{"formula": "Ta3V8Mo", "sg": "P3m1", "xc": "r²SCAN", "bulk modulus [GPa]": 215}
{"formula": "hexagonal ZrNbRh6", "sg": "No. 194", "xc": "r²SCAN", "bulk modulus [GPa]": 252}
{"formula": "rhombohedral YMg2Pd4Zn", "sg": "No. 166", "xc": "r²SCAN", "bulk modulus [GPa]": 101}
{"formula": "Ti5TaPt2", "sg": "P-4m2", "xc": "r²SCAN", "bulk modulus [GPa]": 171}
{"formula": "trigonal BaSiTeO6", "sg": "No. 149", "xc": "r²SCAN", "bulk modulus [GPa]": 117}
{"formula": "orthorhombic scandium sesquitelluride", "sg": "No. 43", "xc": "r2SCAN+rVV10", "bulk modulus [GPa]": 36}
{"formula": "LaY3Mg4", "sg": "P4/mmm", "xc": "r²SCAN", "bulk modulus [GPa]": 40}
{"formula": "monoclinic NbS4", "sg": "No. 15", "xc": "r2SCAN+rVV10", "bulk modulus [GPa]": 23}
{"formula": "Ca2TaIr3", "sg": "P63/mmc", "xc": "r²SCAN", "bulk modulus [GPa]": 162}
{"formula": "HfTiCu2Si4", "sg": "P4mm", "xc": "r²SCAN", "bulk modulus [GPa]": 141}
{"formula": "trigonal BaCaMg2Ge2", "sg": "No. 164", "xc": "r²SCAN", "bulk modulus [GPa]": 42}
{"formula": "orthorhombic HfGaGe", "sg": "No. 63", "xc": "r²SCAN", "bulk modulus [GPa]": 118}
{"formula": "tetragonal Zr2Ni2GaSb", "sg": "No. 122", "xc": "r²SCAN", "bulk modulus [GPa]": 136}
{"formula": "monoclinic Ba5PbS6", "sg": "No. 12", "xc": "r2SCAN+rVV10", "bulk modulus [GPa]": 48}
{"formula": "tetragonal Hf3Cu4Sn4", "sg": "No. 121", "xc": "r²SCAN", "bulk modulus [GPa]": 104}
{"formula": "trigonal rubidium hexafluorohafnate(IV)", "sg": "No. 164", "xc": "r²SCAN", "bulk modulus [GPa]": 28}
{"formula": "tetragonal EuRu2P2", "sg": "No. 139", "xc": "r²SCAN", "bulk modulus [GPa]": 90}
{"formula": "monoclinic sodium orthothioborate", "sg": "No. 15", "xc": "r²SCAN", "bulk modulus [GPa]": 23}
{"formula": "tetragonal LaFeZnAl2", "sg": "No. 123", "xc": "r²SCAN", "bulk modulus [GPa]": 74}
{"formula": "tetragonal FePt2Zn", "sg": "No. 123", "xc": "r²SCAN", "bulk modulus [GPa]": 207}
{"formula": "tetragonal Sr2Pd4GaGe3", "sg": "No. 115", "xc": "r²SCAN", "bulk modulus [GPa]": 92}
{"formula": "monoclinic LaCuMgSe3", "sg": "No. 11", "xc": "r²SCAN", "bulk modulus [GPa]": 58}
{"formula": "orthorhombic Mg4CoSn", "sg": "No. 71", "xc": "r²SCAN", "bulk modulus [GPa]": 50}
{"formula": "orthorhombic VRuB3", "sg": "No. 63", "xc": "r²SCAN", "bulk modulus [GPa]": 306}
{"formula": "SrTaON2", "sg": "C2/m", "xc": "r²SCAN", "bulk modulus [GPa]": 124}
{"formula": "monoclinic Y5SiTe5", "sg": "No. 12", "xc": "r2SCAN+rVV10", "bulk modulus [GPa]": 54}
{"formula": "orthorhombic Cu2HgSnTe2S2", "sg": "No. 42", "xc": "r2SCAN+rVV10", "bulk modulus [GPa]": 60}
{"formula": "orthorhombic Sr5P4", "sg": "No. 64", "xc": "r2SCAN+rVV10", "bulk modulus [GPa]": 47}
{"formula": "tetragonal TaNb14Fe", "sg": "No. 123", "xc": "r²SCAN", "bulk modulus [GPa]": 172}
{"formula": "monoclinic Ba2CuAs2", "sg": "No. 12", "xc": "r2SCAN+rVV10", "bulk modulus [GPa]": 50}
{"formula": "monoclinic PtAu2Sn2Ge2", "sg": "No. 12", "xc": "r²SCAN", "bulk modulus [GPa]": 93}
{"formula": "LaY2Mg9", "sg": "R-3m", "xc": "r²SCAN", "bulk modulus [GPa]": 42}